According to r²SCAN+SOC, V5Zn2Al (space group I4/mmm) (remark: doubtful: it includes the strain energy of another functional's geometry) has a ΔEf of -0.11 eV atom⁻¹. According to PET-OMat-S (machine-learned potential), MgV₂B₆ (space group P6/mmm) has a ΔEf of -0.49 eV atom⁻¹. According to DFT (r2SCAN), K4NaLiB2P4 (space group Cm) has a ΔEf of -0.55 eV atom⁻¹. At the RPA@PBEsol level, HfPd₂Co (space group P4/mmm) (remark: doubtful: it includes the strain energy of another functional's geometry) shows a ΔEf of -0.58 eV atom⁻¹. At the r²SCAN+rVV10 level, Sn2SSeTe2 (space group P3m1) shows a ΔEf of -0.07 eV atom⁻¹. According to rev-vdW-DF2, HfSnS2Se2 (space group P-3m1) has a ΔEf of -0.97 eV atom⁻¹. At the PET-OMat-S (machine-learned potential) level, VRuCoPd (space group Pmmm) shows a ΔEf of -0.11 eV atom⁻¹. According to DFT (PBEsol), MoRh (space group Cmmm) has a ΔEf of -0.12 eV atom⁻¹. According to PET-OMat-S (machine-learned potential), Ni₂InSn₃ (space group Pn3̄m) has a ΔEf of -0.19 eV atom⁻¹. At the vdW-DF-C09 level, ordered TiP₀.₂₅As₀.₂₅Sb₀.₅ (space group P2/m) (remark: doubtful: it includes the strain energy of another functional's geometry) shows a ΔEf of -0.75 eV atom⁻¹. At the rSCAN level, ordered Sn₀.₅Ge₀.₂Si₀.₃ (space group R3m) (remark: doubtful: it includes the strain energy of another functional's geometry) shows a ΔEf of 0.12 eV atom⁻¹. At the DFT (LDA) level, ordered WTaS₂.₅Te₁.₅ (space group P3m1) (remark: doubtful: it includes the strain energy of another functional's geometry) shows a ΔEf of -0.72 eV atom⁻¹. According to DFT (r2SCAN), ZrRuSi (space group P6̄2m) has a ΔEf of -0.99 eV atom⁻¹. At the OFR2 level, ordered Cs₀.₇₅K₀.₂₅O₂ (space group C2) (remark: doubtful: it includes the strain energy of another functional's geometry) shows a ΔEf of -0.86 eV atom⁻¹. According to optPBE-vdW, Hf3ZrSb2As2 (space group P-3m1) (P-3m1 order with 5% unlike pairs) (remark: doubtful: it includes the strain energy of another functional's geometry) has a ΔEf of -0.81 eV atom⁻¹. At the r²SCAN+rVV10 level, PbHgTe₂ (space group P4/mmm) (remark: doubtful: it includes the strain energy of another functional's geometry) shows a ΔEf of -0.05 eV atom⁻¹.